α-Al2O3, Al interstitial (Al(i)), N↑ − N↓ equivalent to 1 μB at q = 0 and 0 μB at q = -1, higher-lying local minimum at q = 0 by HISS → mass-weighted displacement ΔQ between the charge states (0/-1) 1.82 amu^½ Å, largest displacement of an atom between the charge states (0/-1) 0.21 Å
4H-SiC, pair made of a B dopant on a Si site and a Mg dopant on a Si site (BSi–MgSi), Si(k) and Si(k) sites, total magnetization 1 μ_B (q = -2) and 0 μ_B (q = -3), metastable structure at q = -3 by r2SCAN (remark: the pair isn't bound at some charges) → mass-weighted displacement ΔQ between the charge states (-2/-3) 0.70 amu^½ Å, largest displacement of an atom between the charge states (-2/-3) 0.07 Å